Simulation summary

| Compound | Case | Theory | Remark | Vacuum-aligned VBM of WS2 (vacuum taken below the polar layer) [eV] | CBM of WS2 relative to the CBM of the polar layer [eV] | Conduction-band minimum (CBM) energy of WS2, with the vacuum level below the polar layer set to zero [eV] |
|---|---|---|---|---|---|---|
| heterobilayer of WS2 stacked on polar α-In2Se3 | √7×√7 on 2×2 cells, rotated by 19°, the polar layer strained to fit, the polar layer's dipole away from WS2, which lies on its sixfold side | rev-vdW-DF2 | not checked against measurements | -5.032 | 1.615 | -3.149 |